Simulation summary

bilayer of α-In2Se3 (fourfold side up) on α-In2Se3 (fourfold side down) in AbBcA AcBbA stacking, 2 GPa pressure applied perpendicular to the layers, first letter is the lowest site, anion sites in capitals by HSE06-D3(BJ) on r2SCAN+rVV10 geometries (remark: not checked against measurements; a layer's own planes slip at some shifts, so it may keep its form only by symmetry; sensitive to the layer spacing, which this method didn't relax) -> energy (enthalpy) relative to AbBcA BaCcB stacking 303.68 meV per unit cell